Calculated properties

With optB86b-vdW, we obtain for orthorhombic Br2Cl6MoW in Imm2 (remark: doubtful: it includes the strain energy of another functional's geometry) a formation energy of -1.02 eV per atom.
Calculations on tetragonal FeIn3 in P42/mnm with DFT-PBEsol yield a formation energy of 0.00 eV per atom.
When CaMoO4 (I41/a) is measured, the formation enthalpy is -1546.8 kJ/mol, or -2.6719 eV/atom (298 K). Calculations on tetragonal calcium molybdenum oxide in P4/nbm with DFT-PBEsol yield a formation energy of -2.57 eV per atom.
Calculations on ScNiAl2 in Cmcm with DFT-r2SCAN yield a formation energy of -0.70 eV per atom.
Calculations on orthorhombic Ge2Si in C2221 with DFT-PBEsol yield a formation energy of 0.13 eV per atom.
Calculations on monoclinic AgCa4Pd3Zn2 in C2 with optB88-vdW (remark: doubtful: it includes the strain energy of another functional's geometry) yield a formation energy of -0.67 eV per atom.
Calculations on ScRhAu2 in I-4m2 with r²SCAN+SOC (remark: doubtful: it includes the strain energy of another functional's geometry) yield a formation energy of -0.70 eV per atom.
With PET-OMat-S (machine-learned potential), we obtain for tetragonal Mn4NbP2 in P42/mnm a formation energy of -0.61 eV per atom.